Calculated properties

* HgZnSe2 [Pmn21]: r²SCAN+rVV10 m*_DOS (electrons) 0.056 m₀, effective density of states in the conduction band at 300 K 3.3e+17 cm⁻³, E_CB2 − E_CB1 1.14 eV, effective hole mass 0.37 m₀, m*_DOS,h 0.71 m₀, effective valence band density of states (300 K) 1.5e+19 cm⁻³
* W13Mo3 [Amm2]: DFT (r2SCAN) C44 175 GPa, C55 144 GPa, C66 144 GPa
* HfMo4 [C2/m, No. 12]: DFT (r2SCAN) main component Vzz of the EFG tensor at Hf 8.91 ×10²¹ V/m², (Vxx − Vyy)/Vzz at the Hf site 0.01, Hf NQCC (absolute value) 726 MHz, highest pure quadrupole resonance frequency of hafnium 156 MHz
* C22H27Cl2NPb [C2, No. 5]: r²SCAN+rVV10 shifted to the HSE06 gap long-wavelength index of refraction 1.77, optical dielectric constant 3.14, refractive index at a wavelength of 589 nm 1.81, birefringence in the long-wavelength limit 0.031, birefringence Δn at 589 nm 0.038, Abbe number 26
* Ac2Rh2I [P-6m2, No. 187]: r²SCAN+rVV10 Ac 6d electron count per atom (filled states) 2.0, centre of gravity of the occupied Ac 6d states with respect to the Fermi energy -2.75 eV, Ac 5f electron count per atom (filled states) 0.3, centre of gravity of the occupied Ac 5f states with respect to the Fermi energy -2.86 eV, Rh 4d electron count per atom (filled states) 8.2, centre of gravity of the occupied Rh 4d states with respect to the Fermi energy -2.65 eV
* C3H9AlCl3P [P2_1/m, No. 11]: r²SCAN+rVV10 shifted to the HSE06 gap long-wavelength index of refraction 1.65, optical dielectric constant 2.71, refractive index at a wavelength of 589 nm 1.67, birefringence in the long-wavelength limit 0.016, birefringence Δn at 589 nm 0.016, Abbe number 48
* Li2MnWO6 [R3, No. 146]: r²SCAN+U shifted to the HSE06 gap long-wavelength index of refraction 2.50, optical dielectric constant 6.25, refractive index at a wavelength of 589 nm 2.70, birefringence in the long-wavelength limit 0.067, birefringence Δn at 589 nm 0.100, Abbe number 8.3
* La2Ni4Al3 [Cmce]: DFT (r2SCAN) formation energy from the elements -0.46 eV/atom